compound & symmetry & system & functional & adsorption energy ΔE_C calculated with the BEEF-vdW functional [eV] & ΔE_CH3* (BEEF-vdW) [eV] & BEEF-vdW adsorption energy difference E_ads(C) − E_ads(CH3) [eV] \\
\hline
HfZr2Ni4Sb4 & P-42m & (110)-oriented surface, slab: large & BEEF-vdW, on RPBE's structures & 2.52 & 0.02 & 2.50 \\
Nb2PdSn & Immm & (112)-oriented surface & BEEF-vdW, on RPBE's structures & 2.03 & 0.20 & 1.83 \\
LiPd6Pb & Fm-3m & (111)-oriented surface, slab: large & BEEF-vdW, on RPBE's structures & 2.06 & 0.71 & 1.34 \\